First-principles data

When Bi3SbP4S4 (P1) is calculated with LAK, the computed band-gap energy is 1.1 eV.

When VGeO4 (I-4, #82) (-3% uniaxial strain along [001], other dimensions held) is calculated with DFT (PBEsol), the DOS near EF (about ±0.2 eV) is 0.468 states/eV per atom, the spin polarization near the Fermi level is 99.96 %, the largest single-site spin moment (m_max) is 0.739 Bohr magnetons, the E(ε) − E(0) is 2.505 meV per atom and the uniaxial stress σ (positive in tension) is -1.344 GPa.

We ran DFT (PBEsol) on Mn4ZnGa3Ge4 (Amm2, #38) and found that its mean atomic volume is 14 A^3/atom.

Measurements on K2S (phase not stated) find a density of 1.805 g/cm³ (287 K, cubic). We ran HSE06 hybrid DFT on K2S (P4_2/mnm, #136) and found that its density is 1.488 g cm⁻³, its ⟨dNN⟩ is 3.101 Å, its lattice parameter along the a axis is 7.035 Å, its lattice parameter c is 4.973 Å and its mean bond length between the K site and its 3 nearest neighbours is 3.109 Å.

When D022 NbAl3 (I4/mmm) (-2.4% biaxial strain in the (110) plane) is calculated with SCAN+rVV10, the mean atomic volume is 15 A^3/atom.

We ran DFT (PBEsol) on BaSrTiNbO6 (F-43m, #216) (on the lattice of BaSrZrNbO6) and found that its DOS near EF (about ±0.2 eV) is 0.234 states/eV per atom.

When CdAl4As4S (R3m, #160) (+1% biaxial strain in the (10-10) plane) is calculated with r2SCAN0, the computed band-gap energy is 3.0 eV.

When VCo3Al2 (P4/mmm, #123) (+1.2% uniaxial strain along [001]) is calculated with HISS, the DOS near EF (about ±0.2 eV) is 0.338 states/eV per atom, the spin polarization near the Fermi level is -20.51 % and the largest single-site spin moment (m_max) is 1.682 Bohr magnetons.

We ran DFT-LDA on HfMoSi (Fmmm) (remark: doubtful: it includes the strain energy of another functional's geometry) and found that its E_form is -0.5 eV atom⁻¹.

When Ca2InSbO6 (C2/m, #12) (+1.6% biaxial strain in the (100) plane) is calculated with optPBE-vdW, the E(ε) − E(0) is 5.266 meV per atom and the mean in-plane stress σ∥ (positive = tensile) is 4.136 GPa.

When Ba4CaTe5 (R-3m) is calculated with PET-OMat-S (machine-learned potential), the mean atomic volume is 42 A^3/atom.

When Al2SSe2 (Imm2, #44) is calculated with SCAN+rVV10, the mean atomic volume is 24 A^3/atom.

When CaPtSn (P4/nmm, #129) is calculated with HSE12s, the DOS near EF (about ±0.2 eV) is 0.457 states/eV per atom.

When chalcopyrite AgAlS2 (I-42d) is calculated with DFT-LDA, the E_form is -0.8 eV atom⁻¹.

We ran PBE0 on cubic perovskite CsCaBr3 (Pm-3m) (+1% uniaxial strain along [001]) and found that its computed smallest valence-to-conduction band gap at the same k-point is 6.667 eV.

When AgAu2Al (Cm) (on the lattice of MgAu2Al) is calculated with r2SCAN meta-GGA, the ⟨dNN⟩ is 2.723 Å and the mean bond length between the Ag site and its 13 nearest neighbours is 2.970 Å.